We ran r²SCAN on Hf3Rh2In3 in P31m, no. 157 and found that its unit-cell parameter a is 7.426 angstrom and its length of lattice vector c is 3.280 angstrom. When the (101) surface of Ba5Mg4In4 in C2/m (4.7 Å film) is calculated with PBEsol, the mean density of states in a window of roughly ±0.2 eV centred on EF is 1.027 states/eV per atom.